First-principles data

1. the reaction CCHC(C)O* → CCHCO* + C* on Ru(10-15): harmonic transition-state theory on r2SCAN+rVV10//rev-vdW-DF2 (remark: the same calculation in rev-vdW-DF2 missed its lab check on barriers) base-10 logarithm of the forward reaction rate constant in s⁻¹ at 200 °C -0.6, base-10 logarithm of the forward reaction rate constant in s⁻¹ at 300 °C 1.8, base-10 logarithm of the forward reaction rate constant in s⁻¹ at 400 °C 3.5, log10 of the reverse rate constant in s⁻¹ at 300 °C, per site at unit coverages 2.1
2. non-crystalline Si3N4 with areal densities of 4.3 fluorine atoms/nm² and 4.3 NH groups/nm², etch step (*N)SiF3 + F2(g) → *NF + SiF4(g) (F2 breaking the last Si-N back bond; once the site has reacted with 2 HF), surface Si with pre-reaction bonds to F of 1.57, 1.58 and 1.58 Å and to N of 1.67 Å, of which the 1.67 Å one breaks, lateral cell area 1.16 nm²: HSE06-D3(BJ)//r2SCAN+rVV10 (remark: not checked against measurements; its edge-sharing tetrahedra may be unusually reactive; one patch of a glass that a learned potential made; one site of one small amorphous model; the surface is metastable, as it has a lower form) energy of the separated products relative to the separated reactants -2.73 eV
3. tetragonal (P4mm) PbTiO3(001) sandwiched between short-circuited Pt(001) electrodes, 16 cation planes thick, ending in TiO2 below and PbO above, fcc Pt strained to fit the film, abrupt single-domain model, polarized toward the top interface, planes counted from the interface that the polarization points away from: r2SCAN+rVV10 (remark: not checked against measurements) cation–anion polar displacement along the film normal in cation plane 13 0.35 Å, cation–anion polar displacement along the film normal in cation plane 14 0.49 Å, cation–anion polar displacement along the film normal in cation plane 15 0.35 Å, cation–anion polar displacement along the film normal in cation plane 16 0.51 Å
4. Al0.25Ga0.75As coherently grown on (001)-oriented GaAs, Ga atom (bonded to 4 As at 2.46 Å; 0.7 Å into the Al0.25Ga0.75As from the interface) in a stack: r2SCAN ΔSCF on HSE06 geometries (remark: atoms' shifts narrowly missed their lab check; one small model of the interface; the alloy is an ordered stand-in; includes this model's interface dipole) Ga 2p BE shift (reference: mean peak position inside the GaAs) 0.03 eV
5. amorphous SiO2 with an amorphous ZrO2 overlayer, O atom (bonded to 4 Zr at 2.14 to 2.34 Å; 2.2 Å into the amorphous ZrO2 from the interface) in a stack: r2SCAN ΔSCF on HSE06 geometries (remark: atoms' shifts narrowly missed their lab check; one small model of the interface) O 1s chemical shift from the average binding energy in the bulk-like region of the amorphous ZrO2 -0.06 eV
6. polar orthorhombic (Pca21) Hf0.5Zr0.5O2 with La on 6.25% of the cation sites and compensating vacancies on 1.56% of the O sites, (111) film with ε_xx = ε_yy = -3% in the film plane, one quasirandom Hf15Zr15La2O63 supercell, monodomain, index 1 for the long axis, index 3 for the polarization direction relative to fluorite: r2SCAN+rVV10 (remark: not checked against measurements) elastic stiffness coefficient c44 (Voigt notation) 84 GPa, elastic stiffness coefficient c55 (Voigt notation) 78 GPa, elastic stiffness coefficient c66 (Voigt notation) 113 GPa
7. amorphous InGaZnO4 of low density (5.53 g/cm³), Ga atom (bonded to 4 O at 1.82 to 1.90 Å) (the lower in coupling of 2 such), defect-free, quenched sample 7: r2SCAN (remark: such values missed their lab check; a learned potential made the glass) quadrupole interaction constant C_Q of the ⁷¹Ga nucleus -18.4 MHz, asymmetry η_Q of the quadrupole coupling tensor 0.85
8. second transition state in the aqueous cleavage of the Al-O bond of Al(OH)2(H2O)-OSi(OH)3 (a cluster model of a silicate of Al) by HF2⁻ with NH4⁺, 3 further explicit waters, etchant at 1 mol/L, its parts already together, a path on which the metal first binds the new group; at this point: Al-F forms: ωB97M-V/SMD//B3LYP-D4 Al(central)–O(leaving) Wiberg index 0.55, intrinsic atomic orbital (IAO) charge on the Al center 1.55 e, IAO charge on the leaving O -1.05 e, Wiberg bond order of the Al–F bond being formed 0.15
9. amorphous HfO2 with 6.7 OH per nm², reaction O-H* + Hf(NMe2)4 → O-Hf(NMe2)3* + HNMe2 (Hf(NMe2)4 = tetrakis(dimethylamido)hafnium) at a full inhibitor layer of ethanol (bound by EtOH + OH* → C2H5O* + H2O; 5.9 per nm²), less one molecule per cell,, 1.19 nm² cell: HSE06-D3(BJ)//r2SCAN+rVV10 (remark: not checked against measurements; an unconfirmed saddle; one patch of a glass that a learned potential made) E_TS − E(separated reactants) 0.08 eV, activation energy from the adsorbed state 1.02 eV, change in transition-state energy due to the inhibitor (inhibited − uninhibited, most favorable site on each) 2.13 eV
10. monolayer α-In2Se3 (tetrahedral side up) sliding over monolayer α-In2Se3 (tetrahedral side down) from the AbBcA BaCcB to the AbBcA CbAaC configuration, P_⊥ = 2 GPa, sites bottom → top, anions uppercase: rev-vdW-DF2 (remark: not checked against measurements; a layer's own planes slip at some shifts, so it may keep its form only by symmetry) lattice constant a (taken from the isolated layer and kept fixed) 4.057 Å, change in the electrostatic potential jump, upper minus lower vacuum -100.3 mV, half the magnitude of the change in 2D out-of-plane polarization on switching 0.444 pC/m
11. wurtzite gallium(III) nitride, Ga_i, total spin moment of 1 μB in the +2 charge state and 0 μB in the +1 charge state: HSE06 (remark: such energies were too low in their lab check) vertical emission energy for radiative electron capture at charge state +2 0.25 eV, vertical photoionisation energy for electron release from charge state +1 2.17 eV, vertical transition energy for radiative hole capture, initial charge state +1 1.04 eV, optical ionization energy (vertical) for hole detrapping from charge +2 2.96 eV
12. the 180° domain wall on (010) in polar orthorhombic (Pca21) Hf0.5Zr0.5O2, with the tetragonal pattern reversed and the polar layers in register, which is locally Pbca, cations ordered in planes that alternate along c, at -1% biaxial strain across the polar axis: HSE06 on r2SCAN+rVV10 geometries (remark: not checked against measurements) domain wall energy density -30.8 mJ/m², energy barrier for collective wall migration by one step (O remains in its cation tetrahedron) 450.1 mJ/m²
13. isolated neutral Os–Pt diatomic system, lowest state found, repulsive part of V(R), classical collision of moving Os with stationary Pt, lab-frame projectile energy: scalar-relativistic r2SCAN (remark: not checked against measurements) S_n at 198 eV 524 eV Å², S_n at 593 eV 1080 eV Å², S_n at 1975 eV 2200 eV Å², S_n at 5925 eV 3900 eV Å²
14. O2(a) → 2 O(a) over Ir(111) predosed with O to 9.7 atoms/nm², cell cross-section 1.03 nm^2: RPBE//rev-vdW-DF2 (remark: the layer rearranges into a higher form than its reference, and a lower one may exist; the barrier may be too high, as the path starts above the reactants' lowest state; the search may have missed a lower arrangement of the layer; the reactant is unbound in this method, so this means little) activation barrier relative to the adsorbed reactant 0.47 eV
15. amorphous WSi2, melt-quenched: PBEsol (remark: not fully relaxed; a learned potential made the glass) minimum W–W pair distance r_min 2.59 Å, shortest W–Si distance 2.36 Å, minimum Si–Si pair distance r_min 2.26 Å
16. silicon-I, nearest-neighbor V_Si–Sb_Si pair, charge 0, spin 1/2, about Cs symmetry, nucleus: Si with 3 Si at 2.34 to 2.35 Å, with the most spin: PBEsol on HSE06 geometries (remark: the ground state is unsure) spin density integrated over the atom's Voronoi cell 0.386 electrons